DFT results

| Compound | Symmetry | Case | Method | Remark | Result |
|---|---|---|---|---|---|
| clean α-Al$_{2}$O$_{3}$(0001) surface | - | surface Al atom (bonded to 3 O, and to C of the adsorbate; 0.5 Å above the adsorbate-free surface's top heavy atom; one of 2 alike) beside reacted GaMe3 (split into CH3Ga (on O) and 2 × CH3 (on Al)), adsorbate coverage of 0.73 per nm² | r2SCAN ΔSCF on r2SCAN+rVV10 geometries | its lab check passed, but had no case like this; other products may be lower | Al 2p3/2 core-level shift with respect to the substrate line -1.09 eV; Al 2p3/2 BE shift from the substrate line (initial-state part only) -1.36 eV; Al 2p3/2 final-state shift vs. the substrate line 0.27 eV |
| HfO2 | Pca21 | vacancy of Hf, net spin 0 μB at charge -2 and 1 μB at charge -3, in a metastable form at charge -3 | r²SCAN | one charge is never the lowest (negative U); one vibration describes it poorly; from an extrapolated curve; such values missed their lab check | electron–phonon coupling strength (Huang–Rhys factor) in charge state -2, from the geometry of charge state -3 22; electron–phonon coupling strength (Huang–Rhys factor) in charge state -3, from the geometry of charge state -2 91 |
| unsupported (211) nanosheet comprising 5 cationic layers of antipolar Pbca-ZrO$_{2}$ | - | hkl in the 10.1 × 5.3 × 5.1 Å cell setting, 4 H$_{2}$O/91 Å² adsorbed on each face | r2SCAN+rVV10 | not checked against measurements | surface stress f along the 7.32 Å cell axis (f > 0 for tension) 2.28 N/m; in-plane surface stress normal to the 7.32 Å lattice vector (positive = tensile) 2.47 N/m; surface shear stress magnitude along the 7.32 Å cell vector 0.28 N/m |
| the gas-phase dissociative ionization e⁻ + CHClBr2 → CHClBr + Br⁺ + 2 e⁻ | - | - | B2GP-PLYP-D3(BJ)//ωB97X-D3(BJ) | this method's mean absolute error is over its lab check's limit | 0 K thermochemical threshold energy 14.14 eV |
| adsorbate-free W(110) | - | Cl atom (in Cl2Mo; bonded to Mo, and to W of the surface; one of 2 alike) of reacted MoOCl4 (split into Cl2Mo (on W), O (on W) and 2 × Cl (on W)), adsorbate coverage of 0.88 per nm² | r2SCAN ΔSCF on r2SCAN+rVV10 geometries | its lab check passed, but had no case like this; other products may be lower | Fermi-referenced Cl 2p3/2 XPS binding energy calibrated to a single measured peak 198.96 eV |
| amorphous 1:3:2 indium-gallium-zinc oxide | - | O atom (neighbours Ga at 1.85 Å (which has 4 O), Ga at 1.89 Å (4 O), Ga at 1.96 Å (5 O)), non-defective cell, melt-quench realization 4, spectrum broadened by 1 eV, photon energies calibrated using the experimental ZnO peak | r2SCAN with a full core hole | not checked against measurements; a learned potential made the glass | O K-edge σ$_{abs}$ at peak 1 of 2 1.16 Mb; O K-edge XANES peak height (absolute cross section, 2nd of 2 peaks) 1.20 Mb |
| bare amorphous InGaZnO4 | - | Cl atom (bonded to Si, and to Zn of the surface) of intact adsorbed SiMe3Cl, coverage 0.86 per nm² | r2SCAN on r2SCAN+rVV10 geometries | one small patch, and a learned potential made the glass; at best metastable, as a reacted form is lower | Cl Bader charge (ground state) -0.72 e; net Bader charge of the core-ionized chlorine atom, core-hole charge included -0.01 e; Bader electrons gained by the adsorbate upon core-hole creation (overestimates the charge transfer) 0.15 |
| amorphous SiO$_{2}$ with a surface OH density of 4.1 nm⁻² | - | C atom (in C2H6ClSi; bonded to 3 H and Si; one of 2 alike) of the adsorbed product of the step O-H* + SiMe3Cl → O-SiMe2Cl* + CH4, adsorbate coverage of 0.69 per nm² | r2SCAN on r2SCAN+rVV10 geometries | one small patch, and a learned potential made the glass; the surface is metastable, as it has a lower form; the product may have lower forms | C Bader charge (ground state) -0.76 e; net Bader charge of the core-ionized carbon atom, core-hole charge included -1.39 e; Bader electrons gained by the adsorbate upon core-hole creation (overestimates the charge transfer) 0.07; difference between the highest and lowest initial-state C 1s shifts of like atoms 0.08 eV |
| substitutional Ni at a top-layer Al site of the Al-terminated γ-TiAl(110) surface | - | 4-atom cell indexing | RPBE on rescaled rev-vdW-DF2 geometries | the same calculation in rev-vdW-DF2 missed its lab check on pure metals | substitutional formation energy referenced to ferromagnetic solid Ni and to solid Al 0.25 eV; seg. energy (ref. like site at depth 5.5 Å, negative favors this site) -0.08 eV |
| gaseous PtOF2 | - | name: difluorooxoplatinum | ωB97M-V//ωB97X-D3(BJ) | - | 2S+1 (ground state) 3 |
| the reaction CH3CNCH2* → CH3CNCH* + H* on Ni-terminated δ-Ni2Si(100) (axes b < a < c) | - | - | harmonic transition-state theory on RPBE//rev-vdW-DF2 | - | lg(k$_{fwd}$/s⁻¹) at 200 °C 5.3; lg(k$_{fwd}$/s⁻¹) at 300 °C 6.7; lg(k$_{fwd}$/s⁻¹) at 400 °C 7.6; base-10 logarithm of the per-site reverse rate constant in s⁻¹ at 300 °C and unit coverages 9.0 |
| dissociation of adsorbed CCHO into adsorbed CCO and H on Mo(321) | - | - | harmonic transition-state theory on RPBE//rev-vdW-DF2 | - | lg(k$_{fwd}$/s⁻¹) at 200 °C 5.9; lg(k$_{fwd}$/s⁻¹) at 300 °C 7.3; lg(k$_{fwd}$/s⁻¹) at 400 °C 8.2; base-10 logarithm of the per-site reverse rate constant in s⁻¹ at 300 °C and unit coverages 4.9 |
| gaseous MoFCl | - | name: chlorofluoromolybdenum | ωB97X-D3(BJ) | - | Mo partial atomic charge (Hirshfeld) 0.56 e; F partial atomic charge (Hirshfeld) -0.30 e; Cl partial atomic charge (Hirshfeld) -0.26 e; integrated spin density on the Mo atom (Hirshfeld partitioning) 3.77; integrated spin density on the F atom (Hirshfeld partitioning) 0.10; integrated spin density on the Cl atom (Hirshfeld partitioning) 0.13 |
| CH$_{3}$C(C)C(C)CH$_{3}$/RuSi(110) (CsCl-type, Ru/Si-terminated) | - | - | rev-vdW-DF2 | - | adsorbate net charge from Bader charge analysis -1.95 e; ΔWF on adsorption, 0.97 nm² per adsorbate -0.90 eV; harmonic ν$_{max}$ of the adsorbate 3038 1/cm |
| CF$_{3}$ adsorbed on the clean Ru(0001) surface | - | molecular adsorption, coverage 0.99 nm⁻² | r2SCAN+rVV10 | - | Q$_{Bader}$(adsorbate), net -0.52 e; ΔΦ 0.18 eV; magnitude of the net Hirshfeld spin moment on the adsorbate 0.00 μB |
| gas-phase dissociation Sn(dmamp) → Sn + dmamp | - | dmamp: 1-dimethylamino-2-methyl-2-propoxo | PBE0-D3(BJ)//ωB97X-D3(BJ) | not checked against measurements; an atom's spin-orbit lowering may be too small | bond dissociation energy at 0 K 3.58 eV |
| Al(C$_{2}$H$_{5}$)F$_{2}$(ads) → Al(C$_{2}$H$_{5}$)F(ads) + F(ads) on CoAl(110) with mixed Al/Co termination | - | - | optB88-vdW//rev-vdW-DF2 | the same calculation in rev-vdW-DF2 missed its lab check | forward activation barrier from the adsorbed reactant 0.62 eV; transition-state energy relative to the gas-phase reactant -1.23 eV |
| dissociation of WF$_{6}$ into WF$_{5}$ and F in the gas phase | - | - | B2GP-PLYP-D3(BJ)//ωB97X-D3(BJ) | not checked against measurements | bond dissociation energy at 0 K 5.06 eV |
| gas-phase reaction SiH3Br → SiH2Br + H | - | - | a collision-limit estimate on PBE0-D3(BJ) with Lindemann falloff | not checked against measurements | common logarithm of an upper bound to k in s⁻¹ at 300 °C, N$_{2}$ bath gas at 100 Pa -18.7 |
| a 4-atom Pt cluster on monolayer WSe2 | - | lowest form found, unreacted with the surface | GGA-PBEsol | the same calculation in r2SCAN+rVV10 missed its lab check; the program warned about an electronic state | E$_{b}$/n relative to isolated gas-phase atoms (positive = bound) 4.10 eV |
| gas-phase reaction MoF4 → MoF3 + F | - | - | CCSD(T)//PBE0-D3(BJ) | - | ΔH$_{diss}$(298 K) of the bond 426.5 kJ/mol |
| beta-LiAl | Fd-3m | - | RPBE | not checked against measurements | ρ₀λ product (constant mean free path approximation) 32.1 ×10⁻¹⁶ Ω m² |
| the reaction Mo((CH3)3CNH)((CH3)3CN)(NH2)* → Mo((CH3)3CNH2)((CH3)3CN)(NH)* on Mo/N-terminated β-Mo2N(001) | - | - | harmonic transition-state theory on RPBE//rev-vdW-DF2 | - | log₁₀ of the backward rate constant k$_{b}$ (s⁻¹) at 300 °C 6.6 |
| reaction SiN(CH3)2* → N(CH3)2* + Si* on Si-terminated hexagonal MoSi2(10-11) | - | - | r2SCAN+rVV10//rev-vdW-DF2 | not checked against measurements | Δ$_{r}$E for separately adsorbed species -0.04 eV |
| Ta$_{3}$N$_{5}$ | #63 | arsenic replacing nitrogen, site 8f (4 × Ta, mean bond length 2.12 Å) | HSE | this charge state isn't settled | minimum As–N interatomic distance in charge state +3 1.93 Å; Δr(As) from the lattice site, q = +3 2.24 Å; minimum As–N interatomic distance in charge state 0 1.99 Å; Δr(As) from the lattice site, q = 0 2.07 Å |
| gas-phase ion-pair formation e⁻ + TiF2(NMe2)2 → TiF2(NMe2)⁺ + NMe2⁻ + e⁻ | - | - | PBE0-D3(BJ)//ωB97X-D3(BJ) | not checked against measurements | 0 K thermochemical threshold energy 10.13 eV |
| the gas-phase dissociative electron attachment e⁻ + SiMe2(OEt) → SiMe2 + OEt⁻ | - | - | ωB97M-V//ωB97X-D3(BJ) | not checked against measurements | 0 K thermochemical threshold energy 2.02 eV |
| the gas-phase dissociation InH⁻ → In + H⁻ | - | - | ωB97M-V//ωB97X-D3(BJ) | not checked against measurements | 0 K dissociation energy 1.98 eV |
| the aqueous equilibrium [Ca(H2O)9]²⁺ + C6H5O7³⁻ ⇌ [Ca(C6H5O7)(H2O)5]⁻ + 4 H2O | - | ligand, in any protonation state: citrate | ωB97M-V/C-PCM//B3LYP-D4 with no outer waters | the same calculation in ωB97M-V/SMD missed its lab check | base-10 logarithm of the binding constant K at 25 °C 23.0 |
| TiN | #225 | step running along the [011] direction on the (100) facet, vicinal (3 $\bar{1}$ 1), terrace width = 4.5 Å, step height = 1 layer, unreconstructed, minimum-energy edge termination (PBEsol, midpoint μ), CN_min = 3 (N), N excess vs bulk + terraces = 0.5 atoms/period, site: N with CN = 5, r$_{cut}$ = 2.53 Å | GGA-PBEsol | - | atomic shift from the bulk-truncated position perpendicular to the vicinal plane (positive toward the vacuum) -0.04 Å; mean signed deviation of bond lengths from their bulk values -0.4 % |
| OH-terminated amorphous Ta$_{2}$O$_{5}$ (4.7 OH nm⁻²) | - | reaction Ru(chd)(CO)3 → Ru(chd)(CO)2* + CO (Ru(chd)(CO)3 = tricarbonyl(1,3-cyclohexadiene)ruthenium), 1.27 nm² supercell, gas pressure 10 Pa | transition-state theory on ωB97M-V//r2SCAN+rVV10 | r2SCAN+rVV10 missed its lab check on sticking probabilities; a lower path may exist; one patch of a glass that a learned potential made; the slab has a lower form | common logarithm of the net per-site reaction rate in s⁻¹ at 150 °C, competition from other reactions ignored -7.7; common logarithm of the net per-site reaction rate in s⁻¹ at 250 °C, competition from other reactions ignored -6.5; common logarithm of the net per-site reaction rate in s⁻¹ at 350 °C, competition from other reactions ignored -5.6; common logarithm of the net per-site reaction rate in s⁻¹ at 450 °C, competition from other reactions ignored -5.0 |
| otherwise H-saturated Ge(110) surface | - | band of the Ge-Si stretch of SiH bonded to two Cl and Ge (one mode per cell) at the reacting site after the step SiH2Cl2(g) → SiHCl2* + H* (at two bonded surface atoms (bare Ge and bare Ge)), cell area 1.4 nm² | GGA-PBEsol | the product may have lower forms | average length of the stretching bonds 2.401 Å |